Calculated properties

r²SCAN predicts that nickel replacing gallium (Ni_Ga) in monoclinic Ga2O3 (octahedral Ga site, charge -1, 2 unpaired electrons) has a distance from Ni to O (the nearest O) of 2.00 Å, a stretching force constant between Ni and O (the nearest O) of 5.0 eV/Å², a distance from Ni to O (the 2nd to 3rd nearest O) of 2.04 Å, a stretching force constant between Ni and O (the 2nd to 3rd nearest O) of 4.0 eV/Å², a distance from Ni to O (the 4th nearest O) of 2.06 Å and a stretching force constant between Ni and O (the 4th nearest O) of 3.3 eV/Å².

GGA-PBEsol predicts that nickel replacing zinc (Ni_Zn) in zincite (ZnO) (+1 charge state with 3 unpaired e⁻) has a distance from Ni to O (the 4 nearest O) of 1.89 Å and a stretching force constant between Ni and O (the 4 nearest O) of 7.4 eV/Å².

HSE predicts that nickel replacing tin (Ni_Sn) in tetragonal rutile SnO2 (charge state q = 0) has a distance from Ni to O (the 4 nearest O) of 1.92 Å, a stretching force constant between Ni and O (the 4 nearest O) of 4.9 eV/Å², a distance from Ni to O (the 5th to 6th nearest O) of 1.93 Å and a stretching force constant between Ni and O (the 5th to 6th nearest O) of 3.7 eV/Å².

r²SCAN predicts that nickel replacing aluminum (Ni_Al) in alpha-Al2O3 (q = +1) has a distance from Ni to O (the 3 nearest O) of 1.88 Å, a stretching force constant between Ni and O (the 3 nearest O) of 8.9 eV/Å², a distance from Ni to O (the 4th to 6th nearest O) of 1.90 Å and a stretching force constant between Ni and O (the 4th to 6th nearest O) of 7.4 eV/Å².